Simulation summary

C10H8Dy2N4O14S (space group No. 15) / HSE (remark: 4f levels left out) / computed least direct gap 4.52 eV
K2Ca2IrO6 (space group C2/m) / HSE / computed least direct gap 2.45 eV
C11H17ClPd (space group No. 2) / HSE / computed least direct gap 4.28 eV / computed band gap with spin-orbit coupling 4.22 eV
Fr2LiAlAs2 (space group Ibam) / HSE / computed least direct gap 1.83 eV / computed band gap with spin-orbit coupling 1.68 eV / computed least direct gap with spin-orbit coupling 1.68 eV
barium tetrafluoroborate (space group No. 12) / r²SCAN / computed least direct gap 9.18 eV
VTaO5 (space group No. 62) / GW (G₀W₀@r2SCAN) / computed least direct gap 4.02 eV / quasiparticle weight at valence top 0.72 / quasiparticle weight at conduction bottom 0.75 / computed band gap with spin-orbit coupling 3.98 eV / computed least direct gap with spin-orbit coupling 4.00 eV
donpeacorite (MnMgSi2O6) / HSE / computed least direct gap 4.83 eV
SnGa2BaSe6 (space group No. 15) / HSE / computed least direct gap 1.53 eV / computed band gap with spin-orbit coupling 1.41 eV / computed least direct gap with spin-orbit coupling 1.41 eV; vs measured: SnGa2BaSe6 (trigonal, R3): band gap 1.95 eV